DFT results

| Compound | Symmetry | System | Method | Remark | Cu defect formation energy (reference: elemental bulk Cu) [eV] |
|---|---|---|---|---|---|
| hexagonal NbSi$_{2}$ | P6$_{2}$22, No. 180 | Cu in an interstitial position | RPBE on r2SCAN geometries | not checked against measurements | 2.24 |